Simulation summary

With HSE06, we obtain for H_i near the a-ZrO<sub>2</sub>/a-Al<sub>2</sub>O<sub>3</sub> interface (z = 1.9 Å into a-ZrO<sub>2</sub> (z = 0 at interface 2), nearest bonded atoms 1 O at q = +1 and 2 Zr at q = -1) (remark: one site in one model; a metastable level; the glass itself may hold the carrier; the H stays a proton, with its electrons on the stack's own atoms; this method missed its lab check) a (+1/0) charge transition level above the VBM of amorphous ZrO<sub>2</sub> of 4.37 eV, an E<sub>C</sub> − E<sub>t</sub> (+1/0, a-ZrO<sub>2</sub>) of 0.70 eV, a (+1/0) charge transition level above the VBM of amorphous Al<sub>2</sub>O<sub>3</sub> of 3.98 eV and an E<sub>C</sub> − E<sub>t</sub> (+1/0, a-Al<sub>2</sub>O<sub>3</sub>) of 1.46 eV.

With TASK, we obtain for V_O defect in the interface region of a-ZrO<sub>2</sub> on a-SiO<sub>2</sub> (0.6 Å deep in the a-ZrO<sub>2</sub> layer measured from interface 2, bonded to 1 Si and 2 Zr) (remark: one site in one model; the glass itself may hold the carrier; the defect moves or rebonds away from this site; includes a wider rearrangement of the stack; a lower structure may be missing; the same calculation in HSE06 missed its lab check) a (+2/0) charge transition level above the VBM of amorphous ZrO<sub>2</sub> of 4.16 eV.